First-principles data

We ran r²SCAN on PbAlTeO6 (P-31c) and found that its electrons per atom (filled shells, Pb 6s) is 1.5, its band centre from the Fermi level (filled shells, Pb 6s) is -6.14 eV, its electrons per atom (filled shells, Pb 6p) is 0.9, its band centre from the Fermi level (filled shells, Pb 6p) is -4.55 eV, its electrons per atom (filled shells, Al 3p) is 0.6 and its band centre from the Fermi level (filled shells, Al 3p) is -4.92 eV. When AgMo6Se4S4 (P1) is calculated with r²SCAN, the formation energy is -0.65 eV per atom.